Computed values

An In atom (neighbours O at 2.08, 2.10, 2.13, 2.14 and 2.25 Å; nearest metal In at 3.24 Å; 2.37 Å from the defect) at an O vacancy (charge +1; the missing O was bonded to 1 In, 2 Ga and 1 Zn; nearest metals Ga at 2.0 Å, In at 2.4 Å, Ga at 2.5 Å, Ga at 2.8 Å and Zn at 2.9 Å) in amorphous InGaZnO4 was studied in LAK on r²SCAN geometries (remark: a learned potential made the glass; it may ionize in a larger cell; this form is never the stable one in HSE06), where its N$_{s}$↑ − N$_{s}$↓ in the atom's PAW sphere equals 0.002 electrons, its p-orbital spin population in the atom's PAW sphere equals 0.003 electrons and its spin-up minus spin-down d occupation in the atom's PAW sphere equals 0.005 electrons.